With r2SCAN+SOC, we obtain for Al$_4$NbRu$_5$ [P4/mmm, no. 123] a density of states within about 0.2 eV of the Fermi level of 0.569 states/eV per atom. With DFT-HSE06, we obtain for Ag$_4$Cl$_5$Cu [R3m, no. 160] ((0001)-plane biaxial strain: +2.4%) a strain normal to the (0001) plane of -2.657 %. Calculations on Mo$_2$NbW [Fm$\bar{3}$m, no. 225] with DFT-HSE06 yield a density of states within about 0.2 eV of the Fermi level of 0.386 states/eV per atom and a mean Fermi velocity of 8.743 10⁵ m/s. Calculations on BBaN$_3$Sr$_2$ [P4/mmm, no. 123] with DFT-PBEsol yield a volume of 18.6 Å³/atom. Calculations on stannite Cu2HgGeS4 [I-42m] (+1% biaxial strain in the (100) plane) with HSE12+SOC yield a calculated band gap of 1.59 eV. As measured, unstrained Cu2HgGeS4 (high-temperature orthorhombic, Pmn21) has a band gap of 1.6 eV. With DFT-r2SCAN, we obtain for BiCo$_2$GaNb$_2$ [I$\bar{4}$2d, no. 122] a formation energy of -0.19 eV/atom. Calculations on YW4Cu3O12 [Im-3] with DFT-PBEsol yield a density of states within about 0.4 eV of the Fermi level of 0.474 states/eV per atom, a shear modulus (Hill average) of 41.06 GPa, a Young's modulus (Hill average) of 116.1 GPa, an elastic constant C11 of 422.7 GPa, an elastic constant C12 of 125.1 GPa and an elastic constant C44 of 10.30 GPa. Calculations on NiRu$_2$Si$_2$Sn [P4/mmm, no. 123] with DFT-PBEsol yield an elastic constant C33 of 300.5 GPa, an elastic constant C44 of 48.26 GPa, a Poisson's ratio (Hill average) of 0.363, a longitudinal speed of sound in a polycrystal of 5.615 km/s, a transverse speed of sound in a polycrystal of 2.602 km/s and an elastic Debye temperature of 367.7 K.